Computed values

When In₄Cu₃Ni₅ in P3m1 is calculated with r2SCAN, the lattice constant a is 4.256 Å and the lattice constant c is 10.60 Å.

We ran PBEsol on YSrSe₂F in P4/nmm and found that its lattice constant a is 4.053 Å, its lattice constant c is 14.30 Å, its density is 4.998 g/cm³, its mean distance to the nearest neighbour is 2.603 Å and its shortest distance between two atoms is 2.464 Å.

We ran r2SCAN on Ni2CuAl3 in P21/m and found that its lattice constant a is 5.013 Å, its lattice constant b is 4.083 Å and its lattice constant c is 7.083 Å.

When Cu on the Mg site (Cu(Mg)) (site 2 of 5) in Mg₁₅Sb in P6̄m2 (on 1 of 45 sublattice sites) is calculated with r2SCAN, the lattice constant a is 6.342 Å, the lattice constant c is 10.22 Å, the mean distance from the doped site to its 12 nearest neighbours is 3.062 Å and the change in volume per atom is -1.635 %.

We ran r2SCAN on Co₄MnY in F4̄3m and found that its lattice constant a is 6.941 Å.

We ran HSE06 on C on the O site (C(O)) (site 3 of 4) in post-titanite CaGe₂O₅ (on 1 of 20 sublattice sites) and found that its lattice constant a is 7.412 Å, its lattice constant b is 8.342 Å, its lattice constant c is 5.741 Å, its mean distance from the doped site to its 3 nearest neighbours is 1.947 Å and its change in volume per atom is 2.177 %.

We ran r²SCAN+D3(BJ) on Sb on the Mo site (Sb(Mo)) (site 3 of 3) in Mo₃TiS₅Se₃ in Cm (on 1 of 6 sublattice sites) and found that its lattice constant a is 25.51 Å, its lattice constant b is 3.338 Å, its lattice constant c is 5.718 Å, its mean distance from the doped site to its 6 nearest neighbours is 2.596 Å and its change in volume per atom is 4.064 %.

We ran r2SCAN on YCuSi in P-6m2 and found that its lattice constant a is 4.009 Å, its lattice constant c is 4.059 Å, its density is 5.307 g/cm³, its mean distance to the nearest neighbour is 2.569 Å and its shortest distance between two atoms is 2.314 Å.

When Bi on the Ge site (Bi(Ge)) in BeNa₂GeSe₄ in I4̄ (on 1 of 4 sublattice sites) is calculated with r2SCAN, the lattice constant a is 6.573 Å, the lattice constant c is 9.302 Å, the mean distance from the doped site to its 4 nearest neighbours is 2.716 Å and the change in volume per atom is 3.872 %.

When ScIrGa in Pnma is calculated with r2SCAN, the lattice constant a is 6.361 Å, the lattice constant b is 4.268 Å, the lattice constant c is 7.490 Å, the density is 10.03 g/cm³, the mean distance to the nearest neighbour is 2.568 Å and the shortest distance between two atoms is 2.507 Å.

When Co on the Ni site (Co(Ni)) in NiRh₉Mn₂ in P4/mmm (on 1 of 4 sublattice sites) is calculated with r2SCAN (remark: doubtful), the lattice constant a is 3.779 Å, the lattice constant c is 11.37 Å, the mean distance from the doped site to its 12 nearest neighbours is 2.659 Å and the change in volume per atom is 0.110 %.

We ran r2SCAN on Sb on the Ge site (Sb(Ge)) in YGe in Pnma (on 1 of 16 sublattice sites) and found that its lattice constant a is 7.973 Å, its lattice constant b is 3.974 Å, its lattice constant c is 5.807 Å, its mean distance from the doped site to its 9 nearest neighbours is 3.055 Å and its change in volume per atom is 1.319 %.

When Se on the S site (Se(S)) (3-fold site) in lacunar spinel GaMo₄S₈ in F4̄3m (with 3.12% selenium) is calculated with r2SCAN, the lattice constant a is 9.798 Å, the mean distance from the doped site to its 3 nearest neighbours is 2.456 Å and the change in volume per atom is 0.478 %.

We ran HSE06 on Te on the Mg site (Te(Mg)) (site 2 of 3) in modified spinel dimagnesium silicate (on 1 of 16 sublattice sites) and found that its lattice constant a is 5.842 Å, its lattice constant b is 11.45 Å, its lattice constant c is 8.323 Å, its mean distance from the doped site to its 6 nearest neighbours is 2.384 Å and its change in volume per atom is 3.428 %.

When Fe on the Rh site (Fe(Rh)) in Rh₆B₂Sn₃Bi₂ in P6̄2m (on 1 of 12 sublattice sites) is calculated with r2SCAN, the lattice constant a is 6.665 Å, the lattice constant c is 5.621 Å, the mean distance from the doped site to its 2 nearest neighbours is 2.066 Å and the change in volume per atom is -1.165 %.

When Au on the Pt site (Au(Pt)) in InPdPtLa in P6̄m2 (on 1 of 8 sublattice sites) is calculated with r2SCAN, the lattice constant a is 4.655 Å, the lattice constant c is 9.461 Å, the mean distance from the doped site to its 11 nearest neighbours is 3.070 Å and the change in volume per atom is 0.515 %.